Calculated properties

bare Ir(111) surface, reaction MoO2Cl* → MoO2* + Cl* (further dissociation; following MoO2Cl2 → MoO2Cl* + Cl*; the grafted Mo is bonded to three Ir of the surface), 1.02 nm² simulation cell by r2SCAN+rVV10 => Bader charge on the reacting Ir atom in the transition state 0.16 e, Bader charge on the reacting Mo atom in the transition state 1.97 e, Bader charge on the reacting Cl atom in the transition state -0.43 e